| Compound | Space group | System | Theory | Remark | Result |
|---|---|---|---|---|---|
| BeCd2HgTe4 | Pmm2 | neutral Vac_Te center (next to 1 Be), vs. pure elements, 32 atoms/cell | DFT (PBEsol) | - | formation energy 1.89 eV |
| Ni4ZnO5 | - | (001) thin film, around 7 Å thick, {110} surface in the parent cubic setting | HSE06 hybrid DFT | not the ground state | net magnetic moment μ 0.80 μB per atom |